Within PBE, cubic HfNiSi (F-43m) (at 4 GPa) is found to have a lattice parameter a of 5.736 angstrom, a density of 9.336 g/cm³, a mean NN distance of 2.484 angstrom, a minimum first-shell coordination distance d_min of Ni of 2.484 angstrom, a maximum distance from Ni to its first-shell neighbors of 2.484 angstrom and a relative volume change of -2.426 %.
Within PBE+rVV10L, δ′-Ti2N (I41/amd) is found to have an electronic DOS in a window of about ±0.2 eV centered on the Fermi energy of 0.422 states/eV per atom.
Within optB88-vdW, rhombohedral WSeTe (R3m) is found to have a calculated direct band gap of 1.282 eV.
monoclinic Sb2GaP2As (Cm) was studied in AM05, where its formation energy from the elements equals 0.10 eV/atom.
Within LDA+SOC, zinc-blende CdS (F-43m) is found to have a reciprocal of the direction-averaged inverse hole effective mass of 0.245 m₀. When CdS (phase not stated) is measured, the hole mass is 0.8 m_e (weighted average).
Within rev-vdW-DF2, monoclinic ordered PdTe0.5Se1.5 (Pc) (-3% biaxial strain in the (001) plane) is found to have a lattice parameter a of 6.181 angstrom, a unit-cell edge length b of 6.125 angstrom, a unit cell dimension c of 6.773 angstrom, a density of 7.478 g/cm³, a mean NN distance of 2.528 angstrom and a minimum first-shell coordination distance d_min of Te of 2.638 angstrom.
monoclinic HgZn5Se6 (Pm) was studied in HSE06@PBE, where its calculated direct band gap equals 1.600 eV.
Within PBE, rhombohedral Al4C3 (+3% biaxial strain in the (0001) plane) is found to have a calculated band gap of 1.25 eV. When unstrained Al4C3 (R-3m) is measured, the band gap is 2.0 eV (approximate value).
Sn7Ge (P-43m) (+1.5% biaxial strain in the (110) plane) was studied in r2SCAN, where its electronic DOS in a window of about ±0.2 eV centered on the Fermi energy equals 0.068 states/eV per atom.
Within PBE, tetragonal Al2Ir (P4/mmm) is found to have a formation energy from the elements of -0.66 eV/atom.
Within LDA, trigonal LuInN2 (P3m1) (on the lattice of ScInN2) (remark: without LO-TO splitting) is found to have an ω_max(Γ) of 606 cm⁻¹.
A nanosheet of SnSb2Te4 was studied in PBE (remark: without LO-TO splitting), where its ω_max(Γ) equals 162 cm⁻¹.
Within PBEsol, tetragonal MgLa2TiO6 (P4/mmm) is found to have a reciprocal of the direction-averaged inverse hole effective mass of 0.958 m₀.
Within PBEsol, InGa2AlSe6 (R3) (-1% uniaxial strain along [0001]) is found to have a ΔE vs. the undeformed cell of 0.695 meV atom⁻¹ and a σ (uniaxial, tension positive) of -0.936 GPa.
Within EAM (force field), orthorhombic Fe2PtPd2Ni3 (Pmm2) is found to have a K0 of 165 GPa.
rocksalt SnTe was studied in r2SCAN, where its aggregate compressional wave velocity VP equals 3.664 km/s, its vt (polycrystal) equals 2.202 km/s and its elastic-constant Debye temperature TD equals 227.6 K. In experiments on it, the longitudinal speed of sound is 3250 m/s (ultrasonic pulse echo), the transverse speed of sound is 1750 m/s (ultrasonic pulse echo) and the Debye temperature is 170.5 K (NaCl structure, from elastic constants, from room-temperature elastic constants).
Within GFN1-xTB (tight binding), hexagonal AlB5N6 (P-62m) (+4.5% biaxial strain in the (0001) plane, other dimensions held) (remark: doubtful: it relaxed to a cell whose proportions differ from the given one's by over 8%) is found to have a ΔE vs. the undeformed cell of 99.28 meV atom⁻¹ and a ⟨σ∥⟩ (tension positive) of 30.27 GPa.
Within WC, orthorhombic VMo2Si6 (Fmmm) (+3% biaxial strain in the (100) plane) is found to have an electronic DOS in a window of about ±0.2 eV centered on the Fermi energy of 0.363 states/eV per atom.
Within LDA, monoclinic In4Al2P3As3 (Cm) is found to have a formation energy from the elements of -0.32 eV/atom.
Within rev-vdW-DF2, monoclinic NbSn3S8 (Pm) is found to have a formation energy from the elements of -0.64 eV/atom.
Within PBEsol, orthorhombic Sb3InO4Se2 (Amm2) is found to have an atomic volume of 16.6 Å^3/atom.
chalcopyrite MgSiN2 (+1.5% biaxial strain in the (001) plane) was studied in PBE, where its lattice parameter a equals 4.693 angstrom, its unit cell dimension c equals 7.891 angstrom, its density equals 3.073 g/cm³, its mean NN distance equals 1.855 angstrom, its minimum first-shell coordination distance d_min of N equals 1.765 angstrom and its maximum distance from N to its first-shell neighbors equals 1.765 angstrom. As measured, unstrained MgSiN2 (Pna21) has a density of 3.12 g/cm³ (X-ray density, X-ray powder diffraction).
Within rev-vdW-DF2, GeBiSb3Te7 (P3m1) (-3% biaxial strain in the (11-20) plane) is found to have a (11-20) out-of-plane strain of 1.830 %.
Within PBE, tetragonal K2TaNbO6 (P4mm) (-0.8% biaxial strain in the (001) plane) is found to have a ΔE vs. the undeformed cell of 1.912 meV atom⁻¹ and a ⟨σ∥⟩ (tension positive) of -2.755 GPa.